Computed values

r²SCAN run on MnPd3O8 in R-3m, no. 166 finished: largest atomic moment = 2.52 μB, magnetisation = 0.00 T, lead of parallel spins over the best other order = -17 meV per magnetic atom
r²SCAN+U+rVV10 run on Sr2CrRuO6 in R-3, no. 148 finished: largest atomic moment = 2.23 μB, magnetisation = 0.00 T, lead of parallel spins over the best other order = -246 meV per magnetic atom